{"compound": "amorphous SiO2 with 4.1 OH per nm²", "system": "loss peak (mostly the O-H stretch of hydrogen-bonded OH bonded to Ru and Si) in the infrared difference spectrum (after less before, reacting groups only, field normal to the surface, 20 cm-1 line width) of the step O-H* + O-Ru(C5H5)* → (O)2Ru* + CpH (earlier: RuCp2 binds at O-H and loses Cp as CpH), 1.5 nm² cell", "method": "r²SCAN+rVV10", "remark": "not checked against measurements; one small patch, and a learned potential made the glass; the product may have lower forms", "infrared (IR) absorption intensity lost per simulation cell, as for one line of the same height [km/mol]": 2.4}